| Compound | Case | Method | Remark | Result |
|---|---|---|---|---|
| Cl-covered Nb(110) (0.8 Cl atoms per nm² on the terrace) | etch step *NbCl + *Cl → NbCl2(g) (the Nb is an adatom, and takes Cl from the terrace), in-plane supercell area: 1.23 nm2 | rev-vdW-DF2//r2SCAN+rVV10 | not checked against measurements; its electronic state is in doubt; the open-shell product is less sure | max_(i<j) (E_j − E_i) along the reaction path, including desorption 5.48 eV |
| F⁻-induced Sn–N scission under aqueous conditions in the Sn(OH)3-NHSn(OH)3 cluster model of an oxidized tin nitride surface | plus 3 explicit H2O, etchant conc. 1 M, route beginning with attachment of the incoming group to the metal | ωB97M-V/SMD//B3LYP-D4 | this method missed its lab check; the change with temperature is unreliable; the metal has fewer neighbors than in many solids, so may react far more easily than its film; the metal may hold too few waters; ωB97M-V's barriers on metals are below measured ones; forms with a further bridge, which can be much lower, were left out | activation free energy at 80 °C (largest rise from the reactants or any earlier minimum) 72.4 kJ/mol; log10 of the reaction rate per bond in 1/s from the Eyring equation at 80 °C with 1 M etchant 2.2 |